{"formula": "near-interface As dangling-bond trap with Al, Ga and In back bonds (one of each) for Al2O3 on As-terminated In0.5Ga0.5As(001)", "case": "1.1 Å into the In0.5Ga0.5As from interface 1, the upper As-terminated (001) face of In0.5Ga0.5As against Al2O3, total charge 0, reaction: As-H + H2O → As-OH + H2", "xc": "HSE06 hybrid DFT", "remark": "one path at one site in one model; an end point may not be fully relaxed; may include a change elsewhere in the stack; the path dips below its end; not checked against measurements", "energy of the final state relative to the neutral passivated site alone and H2O in the gas [eV]": 1.49}